Simulation summary

When stannite Zn2CuGaSe4 is calculated with PBEsol, the Voigt–Reuss–Hill shear modulus is 29.46 GPa, the VRH-averaged elastic modulus E is 77.31 GPa, the C11 is 93.02 GPa, the C12 is 56.43 GPa, the C13 is 56.35 GPa and the C33 is 93.14 GPa.

We ran PET-OMat-S (machine-learned potential) on the Sc-Ni-Al compound ScNi5Al4 (P4/mmm) and found that its Voigt–Reuss–Hill shear modulus is 62.33 GPa, its VRH-averaged elastic modulus E is 163.2 GPa, its C11 is 178.4 GPa, its C12 is 125.4 GPa, its C13 is 116.3 GPa and its C33 is 210.6 GPa.

When SrPtSbAs (Amm2) is calculated with PET-OMat-S (machine-learned potential), the Voigt–Reuss–Hill shear modulus is 21.42 GPa, the VRH-averaged elastic modulus E is 58.03 GPa, the maximum zone-centre vibrational frequency of the computational cell is 179.5 cm^-1, the Hill-averaged Poisson ratio is 0.354, the longitudinal sound speed in the polycrystalline material is 3.462 km/s and the polycrystalline shear wave velocity is 1.644 km/s.

We ran HSE06 on MgBeSnPbP4 (I-4) and found that its Voigt–Reuss–Hill shear modulus is 37.57 GPa, its VRH-averaged elastic modulus E is 95.13 GPa, its C11 is 97.10 GPa, its C12 is 51.84 GPa, its C13 is 50.14 GPa and its C33 is 112.1 GPa.

We ran PET-OMat-S+D3(BJ) (machine-learned potential) on B3N2As (R32) and found that its Voigt–Reuss–Hill shear modulus is 37.82 GPa, its VRH-averaged elastic modulus E is 92.83 GPa, its C11 is 324.9 GPa, its C12 is 51.76 GPa, its C13 is 6.87 GPa and its C33 is 25.64 GPa.

We ran EAM (force field) on the Fe-Ni-Pt compound FeNiPt5 (Imm2) and found that its Voigt–Reuss–Hill shear modulus is 67.90 GPa, its VRH-averaged elastic modulus E is 187.3 GPa, its maximum zone-centre vibrational frequency of the computational cell is 212.8 cm^-1, its mixing energy relative to FeNi6 and FePt6 in the Immm structure is -97.11 meV per atom, its Hill-averaged Poisson ratio is 0.379 and its longitudinal sound speed in the polycrystalline material is 4.303 km/s.

When AgCuAl3 (I4mm) is calculated with EAM (force field), the Voigt–Reuss–Hill shear modulus is 33.08 GPa, the VRH-averaged elastic modulus E is 89.57 GPa, the C11 is 165.9 GPa, the C12 is 70.96 GPa, the C13 is 86.94 GPa and the C33 is 111.8 GPa.

When In3Au2Sb3P2 (C2/m) is calculated with MACE-MPA-0 (machine-learned potential), the Voigt–Reuss–Hill shear modulus is 16.65 GPa, the VRH-averaged elastic modulus E is 45.53 GPa, the maximum zone-centre vibrational frequency of the computational cell is 180.5 cm^-1, the Hill-averaged Poisson ratio is 0.367, the longitudinal sound speed in the polycrystalline material is 3.120 km/s and the polycrystalline shear wave velocity is 1.430 km/s.

When Hf4ZrS5Se5 (Cm) is calculated with MACE-MPA-0+D3(BJ) (machine-learned potential), the Voigt–Reuss–Hill shear modulus is 24.53 GPa, the VRH-averaged elastic modulus E is 59.87 GPa and the Hill-averaged Poisson ratio is 0.220.

We ran LDA on rubidium osmium oxide (Rb2OsO4) (I-42m) and found that its Voigt–Reuss–Hill shear modulus is 2.11 GPa, its VRH-averaged elastic modulus E is 6.11 GPa, its C11 is 34.63 GPa, its C12 is 16.33 GPa, its C13 is 13.36 GPa and its C33 is 20.67 GPa.

When the Co-Pt-Cu compound Co2Pt2Cu3 (C2/m) is calculated with EAM (force field), the Voigt–Reuss–Hill shear modulus is 50.56 GPa, the VRH-averaged elastic modulus E is 137.9 GPa, the Hill-averaged Poisson ratio is 0.364, the longitudinal sound speed in the polycrystalline material is 4.153 km/s, the polycrystalline shear wave velocity is 1.920 km/s and the elastic-constant Debye temperature TD is 280.6 K.

When Mg3Cd4ZnO8 (Pmm2) is calculated with PBEsol, the Voigt–Reuss–Hill shear modulus is 64.00 GPa, the VRH-averaged elastic modulus E is 168.2 GPa and the Hill-averaged Poisson ratio is 0.314.

We ran PET-OMat-S (machine-learned potential) on Zr4SnC2Sb (P-6m2) and found that its Voigt–Reuss–Hill shear modulus is 69.46 GPa, its VRH-averaged elastic modulus E is 176.3 GPa, its C11 is 205.9 GPa, its C12 is 81.96 GPa, its C13 is 89.17 GPa and its C33 is 213.5 GPa.

When Ta2V2CN3 (P3m1) is calculated with PET-OMat-S (machine-learned potential), the Voigt–Reuss–Hill shear modulus is 42.06 GPa, the VRH-averaged elastic modulus E is 118.2 GPa, the C11 is 261.3 GPa, the C12 is 172.5 GPa, the C13 is 177.2 GPa and the C33 is 288.3 GPa.

We ran PET-OMAD-S (machine-learned potential) on the Sc-Mo-Ga compound Sc2MoGa5 (I4mm) and found that its Voigt–Reuss–Hill shear modulus is 43.49 GPa, its VRH-averaged elastic modulus E is 114.8 GPa, its C11 is 150.8 GPa, its C12 is 87.16 GPa, its C13 is 77.72 GPa and its C33 is 173.8 GPa.

When Cd2Zn3S2Te3 (R3m) is calculated with PET-OMat-S (machine-learned potential), the Voigt–Reuss–Hill shear modulus is 17.56 GPa, the VRH-averaged elastic modulus E is 46.58 GPa, the C11 is 71.68 GPa, the C12 is 31.50 GPa, the C13 is 27.74 GPa and the C33 is 86.08 GPa.